Simulation summary

We ran PET-OMAD-S (machine-learned potential) on HfNb5Au2 in P-4m2 and found that its Voigt–Reuss–Hill shear modulus is 61.24 GPa, its Young's modulus (Voigt–Reuss–Hill average) is 163.9 GPa, its max. Γ phonon freq. (computed cell) is 237.6 cm⁻¹, its ΔH_mix relative to Nb3Au (Pm-3n) and Hf3Au (Pm-3n) is -6.871 meV/atom, its ν_H is 0.338 and its polycrystalline longitudinal sound velocity is 4.538 km/s.

We ran PET-OMat-S (machine-learned potential) on HfV5Sn2 in P-4m2 and found that its Voigt–Reuss–Hill shear modulus is 20.82 GPa, its Young's modulus (Voigt–Reuss–Hill average) is 59.28 GPa, its elastic stiffness coefficient c11 is 218.0 GPa, its elastic stiffness coefficient c12 is 85.94 GPa, its elastic stiffness coefficient c13 is 87.68 GPa and its elastic stiffness coefficient c33 is 204.2 GPa.

When TaVSi2P2 in P4mm is calculated with PET-OMat-S (machine-learned potential), the Voigt–Reuss–Hill shear modulus is 117.8 GPa, the Young's modulus (Voigt–Reuss–Hill average) is 287.4 GPa, the elastic stiffness coefficient c11 is 317.5 GPa, the elastic stiffness coefficient c12 is 112.8 GPa, the elastic stiffness coefficient c13 is 81.62 GPa and the elastic stiffness coefficient c33 is 354.6 GPa.

When ordered Ba0.5Sr0.5Ca2P2 in C2/m is calculated with GGA-PBEsol, the Voigt–Reuss–Hill shear modulus is 23.38 GPa, the Young's modulus (Voigt–Reuss–Hill average) is 59.38 GPa, the max. Γ phonon freq. (computed cell) is 267.3 cm⁻¹, the ΔH_mix relative to BaCa2P2 (P-3m1) and SrCa2P2 (P-3m1) is 5.335 meV/atom, the ν_H is 0.270 and the polycrystalline longitudinal sound velocity is 5.027 km/s.

When AuCuInGaTeSe3 in P1 is calculated with PET-OMat-S (machine-learned potential), the Voigt–Reuss–Hill shear modulus is 16.05 GPa, the Young's modulus (Voigt–Reuss–Hill average) is 42.88 GPa, the max. Γ phonon freq. (computed cell) is 219.8 cm⁻¹, the ΔH_mix relative to AuCuInGaTe4 (I-4) and AuCuInGaSe4 (I-4) is 7.275 meV/atom, the ν_H is 0.335 and the polycrystalline longitudinal sound velocity is 3.220 km/s.

When Zr2SnS6 in C2/m is calculated with SevenNet-l3i5+D3(BJ) (machine-learned potential), the Voigt–Reuss–Hill shear modulus is 23.07 GPa, the Young's modulus (Voigt–Reuss–Hill average) is 58.22 GPa, the max. Γ phonon freq. (computed cell) is 336.8 cm⁻¹ and the ν_H is 0.262.

When Nb3ReS8 in R3m is calculated with GFN1-xTB (tight binding) (remark: doubtful: it relaxed to a cell whose proportions differ from the given one's by over 8%), the Voigt–Reuss–Hill shear modulus is 28.77 GPa, the Young's modulus (Voigt–Reuss–Hill average) is 75.71 GPa, the elastic stiffness coefficient c11 is 132.7 GPa, the elastic stiffness coefficient c12 is 39.48 GPa, the elastic stiffness coefficient c13 is 27.08 GPa and the elastic stiffness coefficient c33 is 164.0 GPa.

We ran PET-OMat-S (machine-learned potential) on CoPt5Ni2 in I4/mmm and found that its Voigt–Reuss–Hill shear modulus is 85.78 GPa, its Young's modulus (Voigt–Reuss–Hill average) is 226.6 GPa, its max. Γ phonon freq. (computed cell) is 228.4 cm⁻¹, its ΔH_mix relative to Co3Ni (Pm-3m) and Pt3Ni (Pm-3m) is -10.65 meV/atom, its ν_H is 0.321 and its polycrystalline longitudinal sound velocity is 4.365 km/s.

When InSb2O4Br in P4/mmm is calculated with MACE-MPA-0 (machine-learned potential), the Voigt–Reuss–Hill shear modulus is 34.89 GPa, the Young's modulus (Voigt–Reuss–Hill average) is 89.70 GPa, the elastic stiffness coefficient c11 is 173.0 GPa, the elastic stiffness coefficient c12 is 110.9 GPa, the elastic stiffness coefficient c13 is 26.14 GPa and the elastic stiffness coefficient c33 is 68.44 GPa.

When Ti3V2WRh3Ga3 in Imm2 is calculated with MACE-MPA-0 (machine-learned potential), the Voigt–Reuss–Hill shear modulus is 86.94 GPa, the Young's modulus (Voigt–Reuss–Hill average) is 227.8 GPa, the max. Γ phonon freq. (computed cell) is 271.8 cm⁻¹, the ΔH_mix relative to TiVRhGa (F-43m) and TiWRhGa (F-43m) is -3.169 meV/atom, the ν_H is 0.310 and the polycrystalline longitudinal sound velocity is 5.899 km/s.

We ran SOGGA on CaTa2O6 in P4/mmm and found that its Voigt–Reuss–Hill shear modulus is 96.16 GPa, its Young's modulus (Voigt–Reuss–Hill average) is 250.8 GPa, its elastic stiffness coefficient c11 is 453.2 GPa, its elastic stiffness coefficient c12 is 57.79 GPa and its elastic stiffness coefficient c13 is 107.0 GPa.

When In2AlPSb2 in I-4m2 is calculated with MACE-MPA-0 (machine-learned potential), the Voigt–Reuss–Hill shear modulus is 22.43 GPa, the Young's modulus (Voigt–Reuss–Hill average) is 58.76 GPa, the elastic stiffness coefficient c11 is 87.35 GPa, the elastic stiffness coefficient c12 is 24.49 GPa, the elastic stiffness coefficient c13 is 41.91 GPa and the elastic stiffness coefficient c33 is 71.79 GPa.

When ordered Ga0.5Al0.5N in C2/m is calculated with GGA-PBEsol, the Voigt–Reuss–Hill shear modulus is 102.7 GPa, the Young's modulus (Voigt–Reuss–Hill average) is 260.9 GPa, the ν_H is 0.270, the polycrystalline longitudinal sound velocity is 8.123 km/s and the isotropic aggregate V_S is 4.558 km/s.

When ordered Mg0.25Hg0.75Se in I-42m is calculated with GGA-PBEsol, the Voigt–Reuss–Hill shear modulus is 14.07 GPa, the Young's modulus (Voigt–Reuss–Hill average) is 38.58 GPa, the elastic stiffness coefficient c11 is 60.06 GPa, the elastic stiffness coefficient c12 is 44.98 GPa, the elastic stiffness coefficient c13 is 44.75 GPa and the elastic stiffness coefficient c33 is 60.41 GPa.

When ZnAlPSe in R3m is calculated with PET-OMAD-S (machine-learned potential), the Voigt–Reuss–Hill shear modulus is 36.84 GPa, the Young's modulus (Voigt–Reuss–Hill average) is 94.57 GPa, the elastic stiffness coefficient c11 is 129.1 GPa, the elastic stiffness coefficient c12 is 47.93 GPa, the elastic stiffness coefficient c13 is 40.28 GPa and the elastic stiffness coefficient c33 is 139.8 GPa.

We ran SevenNet-l3i5 (machine-learned potential) on Pd4Pt4Ag in I4/mmm and found that its Voigt–Reuss–Hill shear modulus is 51.83 GPa, its Young's modulus (Voigt–Reuss–Hill average) is 143.0 GPa, its elastic stiffness coefficient c11 is 272.0 GPa, its elastic stiffness coefficient c12 is 137.0 GPa, its elastic stiffness coefficient c13 is 181.2 GPa and its elastic stiffness coefficient c33 is 231.7 GPa.

When HfTiW6 in Cmmm is calculated with MACE-MPA-0 (machine-learned potential), the Voigt–Reuss–Hill shear modulus is 97.44 GPa, the Young's modulus (Voigt–Reuss–Hill average) is 260.5 GPa, the ν_H is 0.337, the polycrystalline longitudinal sound velocity is 4.883 km/s, the isotropic aggregate V_S is 2.423 km/s and the Debye temperature from elastic constants is 317.2 K.

When Y5ScN4 in C2/m is calculated with PET-OMat-S (machine-learned potential), the Voigt–Reuss–Hill shear modulus is 46.11 GPa, the Young's modulus (Voigt–Reuss–Hill average) is 118.5 GPa, the max. Γ phonon freq. (computed cell) is 491.6 cm⁻¹, the ΔH_mix relative to Sc3N2 (P-3m1) and Y3N2 (P-3m1) is 37.91 meV/atom, the ν_H is 0.285 and the polycrystalline longitudinal sound velocity is 5.475 km/s.

We ran PET-OMAD-S (machine-learned potential) on CsRbS in P42/mmc and found that its Voigt–Reuss–Hill shear modulus is 3.94 GPa, its Young's modulus (Voigt–Reuss–Hill average) is 10.99 GPa, its elastic stiffness coefficient c11 is 23.24 GPa, its elastic stiffness coefficient c12 is 16.61 GPa, its elastic stiffness coefficient c13 is 12.83 GPa and its elastic stiffness coefficient c33 is 28.00 GPa.

We ran MACE-MPA-0 (machine-learned potential) on MgZr2C in P63/mmc and found that its Voigt–Reuss–Hill shear modulus is 27.17 GPa, its Young's modulus (Voigt–Reuss–Hill average) is 72.68 GPa, its elastic stiffness coefficient c11 is 146.9 GPa, its elastic stiffness coefficient c12 is 97.63 GPa, its elastic stiffness coefficient c13 is 33.69 GPa and its elastic stiffness coefficient c33 is 93.90 GPa.

We ran PET-OMAD-S (machine-learned potential) on Ag3Cu2 in C2/m and found that its Voigt–Reuss–Hill shear modulus is 29.88 GPa, its Young's modulus (Voigt–Reuss–Hill average) is 83.20 GPa, its max. Γ phonon freq. (computed cell) is 192.8 cm⁻¹, its ν_H is 0.393, its polycrystalline longitudinal sound velocity is 4.056 km/s and its isotropic aggregate V_S is 1.706 km/s.

We ran SevenNet-l3i5 (machine-learned potential) on K2AuF in R-3m and found that its Voigt–Reuss–Hill shear modulus is 7.11 GPa, its Young's modulus (Voigt–Reuss–Hill average) is 17.40 GPa, its elastic stiffness coefficient c11 is 19.65 GPa, its elastic stiffness coefficient c12 is 8.37 GPa, its elastic stiffness coefficient c13 is 4.88 GPa and its elastic stiffness coefficient c33 is 19.22 GPa.

When L10 NiPd is calculated with PET-OMat-S (machine-learned potential), the Voigt–Reuss–Hill shear modulus is 65.74 GPa, the Young's modulus (Voigt–Reuss–Hill average) is 175.3 GPa, the elastic stiffness coefficient c11 is 267.0 GPa, the elastic stiffness coefficient c12 is 106.7 GPa, the elastic stiffness coefficient c13 is 154.4 GPa and the elastic stiffness coefficient c33 is 211.2 GPa.

When Mo2IrCuAl2 in F222 is calculated with PET-OMAD-S (machine-learned potential), the Voigt–Reuss–Hill shear modulus is 71.98 GPa, the Young's modulus (Voigt–Reuss–Hill average) is 192.4 GPa, the ν_H is 0.336, the polycrystalline longitudinal sound velocity is 5.555 km/s, the isotropic aggregate V_S is 2.758 km/s and the Debye temperature from elastic constants is 376.4 K.